* LuBi<sub>2</sub>O<sub>4</sub>Cl (space group P4/mmm, #123), Ti<sub>Bi</sub> center, 12.5% Ti-doped: DFT (PBE) a 3.837 Å, unit cell dimension c 8.968 Å, mean dopant–neighbour distance over the 4 closest atoms 1.938 Å, relative change in volume per atom -1.583 %
* FeCoNi, (100) slab, ~12 Å thick ({0001} of the parent hexagonal lattice): DFT (PBE) density of states within about 0.2 eV of the Fermi energy 1.198 states/eV per atom, spin polarisation in the vicinity of the Fermi level -22.40 %, largest local spin magnetic moment μ<sub>spin</sub> 2.111 μB